We ran rev-vdW-DF2 on adsorbed SiClCH₃ on the Mo–Si-terminated t-MoSi₂(110) surface (t = tetragonal) and found that its d<sub>min</sub>(Si_ads-Si_surf) is 2.28 angstrom, its smallest bond length between Si of the adsorbate and Mo of the surface is 2.87 angstrom, its smallest bond length between Cl of the adsorbate and Mo of the surface is 2.60 angstrom, its length of the C–H bond in the adsorbed state is 1.10 angstrom, its length of the C–Si bond in the adsorbed state is 1.88 angstrom and its length of the Si–Cl bond in the adsorbed state is 2.32 angstrom. We ran rev-vdW-DF2 on SiH<sub>3</sub>SiH<sub>2</sub>(ads) on Mo<sub>3</sub>Si(110) (Si-term., 3.7 N(CH<sub>3</sub>)<sub>2</sub>/nm² preadsorbed) (1.35 nm² cell) (remark: the layer rearranges into a higher form than its reference, and a lower one may exist; an adsorbate has partly split; the search may have missed a lower arrangement of the layer) and found that its d<sub>min</sub>(Si_ads-Si_surf) is 2.30 angstrom, its smallest bond length between Si of the adsorbate and Mo of the surface is 2.49 angstrom, its smallest bond length between H of the adsorbate and Mo of the surface is 1.83 angstrom, its max. Si-H bond length (adsorbate) is 1.68 angstrom and its d_Si–Si of the adsorbed species is 2.71 angstrom. When SiHCl2 adsorbed on Si-terminated PtSi(011) (axes b < a < c) precovered with 15.8 Si per nm² (1.58 nm² cell) is calculated with rev-vdW-DF2 (remark: the surface itself rearranges; the layer rearranges into a higher form than its reference, and a lower one may exist; the search may have missed a lower arrangement of the layer), the d<sub>min</sub>(Si_ads-Si_surf) is 2.34 angstrom, the max. Cl-Si bond length (adsorbate) is 2.08 angstrom and the length of the Si–H bond in the adsorbed state is 1.49 angstrom. We ran rev-vdW-DF2 on SiH<sub>3</sub>SiHSiH<sub>3</sub>* on TaSi<sub>2</sub>(10-12) (Si-terminated) with 15.7 F per nm² pre-adsorbed (1.53 nm² cell) (remark: the surface itself rearranges; the layer rearranges into a lower form than its reference; the search may have missed a lower arrangement of the layer; may include a further rebuilding of the surface) and found that its d<sub>min</sub>(Si_ads-Si_surf) is 2.37 angstrom, its max. Si-H bond length (adsorbate) is 1.50 angstrom and its d_Si–Si of the adsorbed species is 2.36 angstrom.